Computed values

compound, space group, functional, result
tetragonal Sr2Rh4ZnSn3, "P-4m2, no. 115", r2SCAN meta-GGA, field gradient Vzz (Sr) -0.77 ×10²¹ V/m²; field gradient's asymmetry (Sr) 0.50; quadrupole coupling size (Sr) 5.69 MHz; highest NQR line (Sr) 0.930 MHz; field gradient Vzz (Zn) 2.06 ×10²¹ V/m²; field gradient's asymmetry (Zn) 0.00
RuOCl2, Immm, r²SCAN+rVV10, field gradient Vzz (Ru) -9.00 ×10²¹ V/m²; field gradient's asymmetry (Ru) 0.18; quadrupole coupling size (Ru) 100 MHz; highest NQR line (Ru) 29.8 MHz; field gradient Vzz (O) 3.01 ×10²¹ V/m²; field gradient's asymmetry (O) 0.04
monoclinic CuAuSeS3, "P21/m, no. 11", r²SCAN shifted to the HSE06 gap, theoretical onset above band gap 0.51 eV; onset of direct absorption at 10 per μm 1.75 eV; direct absorption at 589 nm 29 per μm; efficiency of an ideal solar cell 0.5 μm thick by direct absorption 18.4 %
orthorhombic La2ZnScS5, "Cmc21, no. 36", r2SCAN meta-GGA, theoretical band gap 0.00 eV